Calculated properties

isolated Sr⁰–Pt⁰ atom pair, lowest state found, head-on (180° c.m. scattering), c.m. energies
functional: scalar-relativistic Hartree-Fock
remark: not checked against measurements; lacks spin-orbit coupling, which matters here
distance of closest approach at 1 eV: 2.080 Å
distance of closest approach at 3 eV: 1.924 Å
distance of closest approach at 10 eV: 1.687 Å
distance of closest approach at 30 eV: 1.455 Å
distance of closest approach at 100 eV: 1.190 Å

isolated O⁰–Sn⁰ atom pair, lowest state found, head-on (180° c.m. scattering), c.m. energies
functional: scalar-relativistic ωB97M-V
remark: not checked against measurements
distance of closest approach at 1 eV: 1.423 Å
distance of closest approach at 3 eV: 1.384 Å
distance of closest approach at 10 eV: 1.289 Å
distance of closest approach at 30 eV: 1.140 Å
distance of closest approach at 100 eV: 0.905 Å
distance of closest approach at 300 eV: 0.678 Å

an isolated pair of neutral Ga and Ag atoms, lowest electronic state found, head-on collision, by centre-of-mass energy
functional: scalar-relativistic PBE0
remark: not checked against measurements
distance of closest approach at 1000 eV: 0.625 Å
distance of closest approach at 3000 eV: 0.4526 Å

isolated Li⁰–Mn⁰ atom pair, lowest state found, head-on (180° c.m. scattering), c.m. energies
functional: scalar-relativistic r2SCAN
remark: not checked against measurements
distance of closest approach at 1 eV: 1.791 Å
distance of closest approach at 3 eV: 1.497 Å
distance of closest approach at 10 eV: 1.118 Å
distance of closest approach at 30 eV: 0.858 Å
distance of closest approach at 100 eV: 0.615 Å
distance of closest approach at 300 eV: 0.4174 Å

isolated B⁰–Rb⁰ atom pair, lowest state found, head-on (180° c.m. scattering), c.m. energies
functional: scalar-relativistic CCSD(T)
remark: not checked against measurements
distance of closest approach at 1 eV: 1.984 Å
distance of closest approach at 3 eV: 1.739 Å
distance of closest approach at 10 eV: 1.385 Å
distance of closest approach at 30 eV: 1.101 Å
distance of closest approach at 100 eV: 0.819 Å
distance of closest approach at 300 eV: 0.572 Å

isolated Ti⁰–Rh⁰ atom pair, lowest state found, head-on (180° c.m. scattering), c.m. energies
functional: scalar-relativistic r2SCAN
remark: not checked against measurements
distance of closest approach at 300 eV: 0.799 Å
distance of closest approach at 1000 eV: 0.591 Å
distance of closest approach at 3000 eV: 0.407 Å

isolated C⁰–Cr⁰ atom pair, lowest state found, head-on (180° c.m. scattering), c.m. energies
functional: scalar-relativistic Hartree-Fock
remark: not checked against measurements
distance of closest approach at 10 eV: 1.137 Å
distance of closest approach at 30 eV: 0.920 Å
distance of closest approach at 100 eV: 0.708 Å
distance of closest approach at 300 eV: 0.525 Å
distance of closest approach at 1000 eV: 0.3314 Å
distance of closest approach at 3000 eV: 0.2035 Å

isolated P⁰–S⁰ atom pair, lowest state found, head-on (180° c.m. scattering), c.m. energies
functional: scalar-relativistic Hartree-Fock
remark: not checked against measurements
distance of closest approach at 1000 eV: 0.4243 Å
distance of closest approach at 3000 eV: 0.2576 Å

isolated P⁰–Sc⁰ atom pair, lowest state found, head-on (180° c.m. scattering), c.m. energies
functional: scalar-relativistic MP2
remark: not checked against measurements
distance of closest approach at 1000 eV: 0.4438 Å

isolated Co⁰–Re⁰ atom pair, lowest state found, head-on (180° c.m. scattering), c.m. energies
functional: scalar-relativistic Hartree-Fock
remark: not checked against measurements
distance of closest approach at 300 eV: 0.852 Å
distance of closest approach at 1000 eV: 0.645 Å
distance of closest approach at 3000 eV: 0.4692 Å

isolated Sr⁰–Sb⁰ atom pair, lowest state found, head-on (180° c.m. scattering), c.m. energies
functional: scalar-relativistic ωB97M-V
remark: not checked against measurements
distance of closest approach at 1 eV: 2.367 Å
distance of closest approach at 3 eV: 2.163 Å
distance of closest approach at 10 eV: 1.868 Å
distance of closest approach at 30 eV: 1.563 Å
distance of closest approach at 100 eV: 1.233 Å
distance of closest approach at 300 eV: 0.949 Å

an isolated pair of neutral F and Hg atoms, lowest electronic state found, head-on collision, by centre-of-mass energy
functional: scalar-relativistic MP2
remark: not checked against measurements
distance of closest approach at 1 eV: 1.637 Å
distance of closest approach at 3 eV: 1.549 Å
distance of closest approach at 10 eV: 1.392 Å
distance of closest approach at 30 eV: 1.201 Å
distance of closest approach at 100 eV: 0.958 Å
distance of closest approach at 300 eV: 0.733 Å

isolated Ag⁰–Tl⁰ atom pair, lowest state found, head-on (180° c.m. scattering), c.m. energies
functional: scalar-relativistic CCSD(T)
remark: not checked against measurements
distance of closest approach at 300 eV: 1.016 Å

homonuclear pair of neutral mercury atoms in isolation, lowest state found, head-on (180° c.m. scattering), c.m. energies
functional: scalar-relativistic LDA
remark: not checked against measurements
distance of closest approach at 1000 eV: 0.803 Å
distance of closest approach at 3000 eV: 0.602 Å

an isolated pair of neutral Ga and Ta atoms, lowest electronic state found, head-on collision, by centre-of-mass energy
functional: scalar-relativistic PBE0
remark: not checked against measurements; lacks spin-orbit coupling, which matters here
distance of closest approach at 1 eV: 1.976 Å
distance of closest approach at 3 eV: 1.853 Å
distance of closest approach at 10 eV: 1.631 Å
distance of closest approach at 30 eV: 1.386 Å
distance of closest approach at 100 eV: 1.113 Å

isolated Sc⁰–Ni⁰ atom pair, lowest state found, head-on (180° c.m. scattering), c.m. energies
functional: scalar-relativistic PBE0
remark: not checked against measurements
distance of closest approach at 1 eV: 1.550 Å
distance of closest approach at 3 eV: 1.463 Å
distance of closest approach at 10 eV: 1.310 Å
distance of closest approach at 30 eV: 1.128 Å
distance of closest approach at 100 eV: 0.900 Å
distance of closest approach at 300 eV: 0.697 Å

an isolated pair of neutral Rh and Ta atoms, lowest electronic state found, head-on collision, by centre-of-mass energy
functional: scalar-relativistic MP2
remark: not checked against measurements; less sure, as one determinant describes the pair poorly
distance of closest approach at 1000 eV: 0.716 Å

isolated Si⁰–In⁰ atom pair, lowest state found, head-on (180° c.m. scattering), c.m. energies
functional: scalar-relativistic ωB97M-V
remark: not checked against measurements
distance of closest approach at 1 eV: 1.931 Å
distance of closest approach at 3 eV: 1.799 Å
distance of closest approach at 10 eV: 1.569 Å
distance of closest approach at 30 eV: 1.305 Å
distance of closest approach at 100 eV: 1.019 Å
distance of closest approach at 300 eV: 0.789 Å

isolated Fe⁰–Mo⁰ atom pair, lowest state found, head-on (180° c.m. scattering), c.m. energies
functional: scalar-relativistic MP2
remark: not checked against measurements; less sure, as one determinant describes the pair poorly; far from CCSD(T), as second order isn't enough
distance of closest approach at 3 eV: 1.374 Å
distance of closest approach at 10 eV: 1.304 Å
distance of closest approach at 30 eV: 1.183 Å

isolated Sc⁰–Rh⁰ atom pair, lowest state found, head-on (180° c.m. scattering), c.m. energies
functional: scalar-relativistic r2SCAN
remark: not checked against measurements
distance of closest approach at 1000 eV: 0.587 Å
distance of closest approach at 3000 eV: 0.4024 Å

isolated Be⁰–N⁰ atom pair, lowest state found, head-on (180° c.m. scattering), c.m. energies
functional: scalar-relativistic ωB97M-V
remark: not checked against measurements
distance of closest approach at 1000 eV: 0.1701 Å
distance of closest approach at 3000 eV: 0.0837 Å

isolated K⁰–Au⁰ atom pair, lowest state found, head-on (180° c.m. scattering), c.m. energies
functional: scalar-relativistic r2SCAN
remark: not checked against measurements
distance of closest approach at 1 eV: 1.949 Å
distance of closest approach at 3 eV: 1.835 Å
distance of closest approach at 10 eV: 1.621 Å
distance of closest approach at 30 eV: 1.379 Å
distance of closest approach at 100 eV: 1.099 Å
distance of closest approach at 300 eV: 0.859 Å

isolated Cr⁰–Ir⁰ atom pair, lowest state found, head-on (180° c.m. scattering), c.m. energies
functional: scalar-relativistic CCSD(T)
remark: not checked against measurements; lacks spin-orbit coupling, which matters here
distance of closest approach at 1 eV: 1.641 Å
distance of closest approach at 3 eV: 1.572 Å
distance of closest approach at 10 eV: 1.441 Å
distance of closest approach at 30 eV: 1.274 Å
distance of closest approach at 100 eV: 1.058 Å

isolated Ni⁰–Cd⁰ atom pair, lowest state found, head-on (180° c.m. scattering), c.m. energies
functional: scalar-relativistic Hartree-Fock
remark: not checked against measurements
distance of closest approach at 3 eV: 2.092 Å
distance of closest approach at 10 eV: 1.692 Å
distance of closest approach at 30 eV: 1.394 Å
distance of closest approach at 100 eV: 1.100 Å
distance of closest approach at 300 eV: 0.846 Å
distance of closest approach at 1000 eV: 0.614 Å